When triclinic C20H36I2N4NiO2 [P-1] is calculated with r2SCAN+rVV10, the energy above hull (E_hull) is 157 meV/atom, the cohesive energy of the solid is 4.34 eV atom⁻¹, the calculated density is 1.86 g cm⁻³ and the DFT+SOC formation energy is -0.169 eV atom⁻¹.
When monoclinic Ba1 Ga2 Ge2 O8 [C2/c] is calculated with r²SCAN, the energy above hull (E_hull) is 16 meV/atom, the cohesive energy of the solid is 5.14 eV atom⁻¹ and the calculated density is 4.44 g cm⁻³.